Simulation summary

antipolar Pbca phase of HfO₂ with Mg and Ta substituted on 6.25% and 12.5% of the cation sites, respectively, zero external stress, random alloy modelled by one Hf₂₆Ta₄Mg₂O₆₄ SQS by HSE06 on r2SCAN+rVV10 geometries (remark: not checked against measurements) => ΔE vs. Pca2_1 -5.9 meV per formula unit
interstitial O near the interface of amorphous Al2O3 on amorphous In3GaZn2O8, 1.3 Å into the amorphous Al2O3 from interface 1, bonded to 2 O at charge +2, bonded to 3 Al at charge -2, Fermi level at the VBM of amorphous In3GaZn2O8, against O2 molecules by DFT-r2SCAN (remark: one site in one model; includes a wider rearrangement of the stack; not checked against measurements) => E_form(q = +1) 1.01 eV
interstitial chlorine in amorphous indium gallium zinc oxide (In:Ga:Zn = 2:1:2) by HISS (remark: a learned potential made the glass; not checked against measurements; a lower hop is often missed; one hop doesn't show how mobile it is) => σ(Ea) over sites, lowest single hop of Cl, q = -1 0.39 eV
clean (2×2) adatom-reconstructed Si(111) surface, with rest atoms, after uptake of 7.8 I atoms/nm², 1.53 nm² surface cell by r2SCAN+rVV10 (remark: a rebuilt layer, which a real surface needn't reach) => back-bond scission count per cell 9
hydroxylated anatase TiO2(001), with 4.7 terminal OH per nm², Hf atom (bonded to 3 N and 5 C) of intact adsorbed HfCp(NMe2)3, coverage 0.78 per nm² by r2SCAN+rVV10 (remark: the real surface's full reconstruction is left out; at best metastable, as a reacted form is lower) => shortest Hf-N bond distance 2.03 Å, distance from Hf to its farthest bonded N neighbor 2.21 Å, shortest Hf-C bond distance 2.48 Å, distance from Hf to its farthest bonded C neighbor 2.55 Å, vertical position with respect to the top non-H surface atom prior to adsorption 2.6 Å
gaseous BMe2(OSiH3), name: dimethyl(siloxy)borane by binary-encounter-Bethe (BEB) theory on G0W0 levels//ωB97X-D3(BJ) (remark: this method missed its lab check) => maximum total ionisation cross section by electron impact 13.9 Å²
the aqueous cleavage of the Si-O bond of Si(NH2)2(OH)-OSiH3 (a cluster model of silicon oxynitride) by HO2⁻ (keeping its O-O bond), 3 further explicit waters, etchant at 1 mol/L, associative path by PBE0-D3(BJ)/SMD//B3LYP-D4 (remark: this method missed its lab check; the change with temperature is unreliable; probably overstates the barrier, as another protonated group would leave first) => log10 of the per-bond transition state theory rate in s⁻¹ at 80 °C in 1 M etchant 3.5
near-interfacial O_i defect in an a-HfO₂/a-In₂O₃ stack, 1.4 Å from interface 1 inside amorphous In₂O₃, coordinated by 2 In + 1 O in the +2 charge state and by 4 In in the -2 state, Fermi level at the a-In₂O₃ valence-band maximum, isolated O₂ molecule as reference by DFT-HSE06 (remark: one site in one model; includes a wider rearrangement of the stack; the defect moves or rebonds away from this site; not converged with the cell's size; its depth differs with its charge; not checked against measurements) => E_form(q = +2) -1.84 eV
ruthenium (P6₃/mmc, hexagonal), Ti-H pair (Ti on Ru's site and interstitial H), 96-site cell, d_pair = 1.98 Å, 4 host neighbors in common, CN(H–Ru) = 5 by PBEsol on rescaled r2SCAN geometries (remark: not checked against measurements) => Eb (positive if bound) 0.167 eV
tin at a coherent Σ3 (111)[11̄0] twin boundary in face-centered cubic iridium, dopant on Ir site, 1.3 dopant atoms/nm² by PBEsol with spin–orbit coupling + Landauer transport (remark: the same calculation in r2SCAN missed its lab check on pure metals' clean boundaries; may not be converged) => solute-induced increase in specific grain boundary resistance 0.097 fΩ m², AR 0.235 fΩ m², mean electron reflectance 29.9 %, Landauer conductance per unit area 1.272 ×10¹⁵ S/m²
O interstitial near the SiO₂/Si₃N₄ interface, 3.0 Å into the amorphous SiO2 from interface 1, bonded to 2 Si at charge 0, bonded to 2 Si at charge -2, Fermi level at the VBM of amorphous Si3N4, against O2 molecules by HISS (remark: one site in one model; its depth differs with its charge; not checked against measurements) => E_form(q = -1) 3.09 eV
P substituting for Sc at the coincidence interface of Al3Sc(111) with Si-terminated 3C-SiC(111), one solute atom per 1.16 nm², matched at 4:13 surface cells, rotated by 13.9°, SiC strained by 4.1% and 4.1% by DFT-PBEsol (remark: not checked against measurements; an idealized interface, with no sites tried inside the SiC) => ΔE_seg for the lowest-energy segregation site, bulk Al₃Sc substitutional reference (negative = attractive) -1.99 eV
interstitial H near the interface of GeO2 on Ge(001), 0.1 Å into the Ge from interface 2, bonded to 1 O at charge +1, bonded to 1 O at charge -1 by DFT-HSE06 (remark: one site in one model; a metastable level; the H stays a proton, with its electrons on the stack's own atoms; this method missed its lab check) => defect level (0/-1) above EV of germanium 0.15 eV, Ec − E(0/-1), Ge 0.52 eV, 0/-1 trap level above the valence band edge of amorphous GeO₂ 3.32 eV, (0/-1) charge transition level below the CBM of amorphous GeO₂ 1.87 eV
the reaction IrF6* → IrF5* + F* on Al/Ir-terminated IrAl(110) precovered with 3.9 C2H5 per nm², 1.02 nm² cell by harmonic transition-state theory on optB88-vdW//rev-vdW-DF2 (remark: the same calculation in rev-vdW-DF2 missed its lab check on clean surfaces' barriers; may be too fast, as any rise to the separated fragments isn't counted) => base-10 logarithm of the forward reaction rate constant in s⁻¹ at 200 °C 12.3, base-10 logarithm of the forward reaction rate constant in s⁻¹ at 300 °C 12.4, base-10 logarithm of the forward reaction rate constant in s⁻¹ at 400 °C 12.4, log10 of the reactive sticking coefficient at 300 °C, neglecting site blocking by the layer 0.0
CO loss from adsorbed Rh(hfac)(CO)₂, Rh(hfac)(CO)₂* → Rh(hfac)(CO)* + CO*, on Rh(111) at an Si precoverage of 10.2 nm⁻², 1.57 nm² cell, hfac: hexafluoroacetylacetonate by r2SCAN+rVV10//rev-vdW-DF2 (remark: the same calculation in rev-vdW-DF2 missed its lab check on clean surfaces' barriers; the barrier may be too high, as the path starts above the reactants' lowest state; the slab's lower magnetic state isn't used) => apparent activation energy relative to the gas-phase reactant -2.41 eV
α-quartz silica, complex formed by a missing silicon atom and the hydrogen interstitial, M_tot = 1 μ_B at q = -2, M_tot = 0 μ_B at q = -3, metastable state at q = -3 by HISS (remark: one charge is never the lowest (negative U); an unsure charge correction) => offset ΔQ of the potential energy curve minima for charge states -2 and -3 13.32 amu^½ Å, ΔR_max between charge states -2 and -3 1.21 Å
Lu₂Ni₂In (Cmmm, orthorhombic), (001) top surface, in-plane current perpendicular to [100], single crystal, fully diffuse surfaces, setting with a < b by r2SCAN + a Boltzmann size-effect model (remark: not checked against measurements; its bulk resistivity comes from a calculation that missed its lab check) => thin-film resistivity at 295 K and 5 nm thickness 48.8 micro-ohm cm, thin-film resistivity at 295 K and 10 nm thickness 42.5 micro-ohm cm, thin-film resistivity at 295 K and 20 nm thickness 38.7 micro-ohm cm
gas-phase reaction MoCp2 + B(OH)(OSiH3)2 → MoH(OB(OSiH3)2)Cp2, second reactant: a molecular model of boron's hydroxyl; surface modeled: silica by ωB97X-D3(BJ) => separation in the product of the hydrogen and oxygen atoms whose bond was cleaved 2.44 Å, Mayer's bond order for the ruptured hydrogen-oxygen bond in the reaction product 0.00, Mo–H internuclear separation for the product's new bond 1.65 Å, MBO(Mo–H) for the new bond in the product 0.83, Mo–O internuclear separation for the product's new bond 2.08 Å, MBO(Mo–O) for the new bond in the product 0.52
formation of W* and Cl* from WCl* on Si-terminated tetragonal WSi₂(112) precovered with 4.8 × 10¹⁴ I atoms/cm², surface cell area 1.24 nm² by harmonic transition-state theory on r2SCAN+rVV10//rev-vdW-DF2 (remark: the same calculation in rev-vdW-DF2 missed its lab check on clean surfaces' barriers; the surface itself rearranges; the layer rearranges into a higher form than its reference, and a lower one may exist; the saddle has no imaginary mode on a rigid slab) => log10 of the site-normalized backward rate constant in s⁻¹ at unit coverages, 300 °C 9.3
TiBr₄ on Si-terminated C54 TiSi₂(111) with 5.9 preadsorbed I atoms per nm², surface cell area 1.36 nm² by rev-vdW-DF2 (remark: this method missed its lab check on clean surfaces; the layer has a lower arrangement that the search missed) => E_ads (negative if bound) -0.51 eV
monoclinic ZrO₂(001) bearing 7.5 bridging OH per nm² (hydroxylated), reaction O-Ta(NMe2)4* + H2O → O-Ta(NMe2)3(OH)* + HNMe2 (co-reactant's ligand exchange; following O-H* + Ta(NMe2)5 → O-Ta(NMe2)4* + HNMe2; the grafted Ta is bonded to two O of the surface), 1.07 nm² supercell by HSE06-D3(BJ)//r2SCAN+rVV10 (remark: the saddle covers only a later part of the step) => calculated band gap of the thin slab at the transition state (surface states included) 3.69 eV
rutile tin dioxide, magnesium interstitial, direction-averaged, q = +2, n_def = 1e20 cm⁻³, carrier-phonon scattering not included by r2SCAN + T-matrix and Boltzmann transport (remark: this method missed its lab check on dopants that give free carriers; the defect's scattering is probably a little low) => relative reduction in κph (300 K) 32 %, defect-induced thermal resistivity at room temperature 9.8 m K/kW
GaAlAs₂:Be (P-4m2, [Be] = 6.8×10²⁰ cm⁻³, 6.25% of Al sites), long-range-ordered alloy, regularly spaced neutral dopants, constrained to the pristine r2SCAN cell, no SO coupling by TASK on r2SCAN geometries (remark: not checked against measurements) => depth of the Fermi level below the VBM (pristine host, same hole density, compensating jellium) 0.192 eV
Ga-Zn-O in the amorphous phase (Ga:Zn at. ratio 1:2), Zn atom (bonded to 5 O at 1.99 to 2.23 Å), sample 4, generated by quenching, no defect introduced by LAK on r2SCAN geometries (remark: such values missed their lab check; a learned potential made the glass) => C_Q(⁶⁷Zn) 16.5 MHz